[a mean-field microkinetic model on rev-vdW-DF2 (worse than guessing on published processes)] thermal ALD of Rh on Rh(111) from Rh(acac)(CO)2, then Si2H6, doses: 10 Pa for 2 s then 100 Pa for 10 s, with 5 s purges, acac: acetylacetonate (remark: this model missed its lab check; the model has no sink for the precursor's carbon, so any that stays limits growth; saturation is unsure, as dense layers rebuild the surface; unlimited, CVD-like growth from an endless supply of gas, with solid Si favoured): net Rh GPC at 400 °C = 46 atoms/nm²
[a mean-field microkinetic model on r2SCAN+rVV10//rev-vdW-DF2 (worse than guessing on published processes)] RhSi growth by thermal atomic layer deposition with alternating Rh(acac)3 (first) and SiH3CH3 (second) exposures on silicon-terminated, (011)-oriented RhSi in the MnP structure (b < a < c), doses: 10 Pa for 2 s then 100 Pa for 10 s, with 5 s purges, acac: acetylacetonate (remark: this model missed its lab check; growth from the precursor alone may be false; the model has no sink for the precursor's carbon, so any that stays limits growth; no growth of RhSi, with solid C favoured; that may be false, as this functional puts deposition too far uphill): net Rh GPC at 100 °C = 0.00 atoms/nm², net Si GPC at 100 °C = 0.00 atoms/nm²